Simulation summary

At the r²SCAN level, VMo2 (C2/m) shows a reflectance at 450 nm of 57 %, a reflectance at 550 nm of 59 %, a reflectance at 633 nm of 59 % and a reflectance at 650 nm of 60 %.
At the r2SCAN+rVV10 level, C12H12F6N4Si (#2) shows an EFG tensor eigenvalue Vzz for Si of 1.50 ×10²¹ V/m² and an EFG asymmetry (Si) of 0.10.
According to r²SCAN, Li2Sr3 (#136) has an ε2 at 3 eV excluding the intraband (Drude) term of 1.2 and an ε2 at 5 eV excluding the intraband (Drude) term of 1.0.
At the r2SCAN + SOC level, B4O11Sc2Sr2 (#2) shows a valence-band spin splitting of 0.00 meV, a k-linear spin-splitting coefficient of the valence band of 0.00 eV Å, a CB spin splitting of 0.00 meV and a conduction-band spin-splitting coefficient α of 0.00 eV Å.
According to r²SCAN, Ag2Au4Sr (#139) has a C11 of 129 GPa, a C12 of 83.5 GPa, a C13 of 64.4 GPa, a C33 of 164 GPa, a C44 of 17.4 GPa and a C66 of 27.1 GPa.
According to r2SCAN+rVV10, cubic antiperovskite AsNSr3 has a Bader partial charge averaged over Sr sites of 1.37 e, a Bader partial charge averaged over As sites of -2.09 e and a Bader partial charge averaged over N sites of -2.03 e.
At the r²SCAN level, Co5Ti4W (#123) shows a magnitude of ms(W) with SOC of 0.35 Bohr magnetons and a total spin mag. moment incl. SO coupling of 6.16 μB per formula unit.
At the r²SCAN level, NiPdZr4 (#65) shows an unscreened Drude plasma frequency ħω_p of 4.44 eV, a minimum unscreened plasma energy over polarizations of 4.28 eV, an energy of the lowest plasmon mode of 13.41 eV, a quasi-static Q_LSPR (−ε1/ε2) at 633 nm of 0.28, a solar absorptivity of the opaque material of 38 % and a visible light transmittance of a 10 nm film of 21 %.
At the r2SCAN+U level, Ca2CuO2F2 (I4/mmm) shows an average atomic basin volume of calcium from Bader analysis of 11.2 Å^3, an average atomic basin volume of copper from Bader analysis of 12.2 Å^3, an average atomic basin volume of oxygen from Bader analysis of 12.4 Å^3 and an average atomic basin volume of fluorine from Bader analysis of 13.8 Å^3.
At the r²SCAN level, Ga2Mn2Si (#164) shows an atomic volume of 14 Å³/atom.
At the r²SCAN level, Pt4AgZn8 (Pmm2) shows an ε2 at 0.5 eV excluding the intraband (Drude) term of 100, an ε2 at 0.75 eV excluding the intraband (Drude) term of 58, an ε2 at 1 eV excluding the intraband (Drude) term of 33, an ε2 at 1.25 eV excluding the intraband (Drude) term of 25, an ε2 at 1.5 eV excluding the intraband (Drude) term of 22 and an ε2 at 2 eV excluding the intraband (Drude) term of 14.
At the r²SCAN level, CoCuSb2 (P-3m1) shows a Co 3d partial density of states at the Fermi level per eV per Co atom of 1.16, a Cu 3d partial density of states at the Fermi level per eV per Cu atom of 0.21, a Sb 5s partial density of states at the Fermi level per eV per Sb atom of 0.079 and a Sb 5p partial density of states at the Fermi level per eV per Sb atom of 0.45.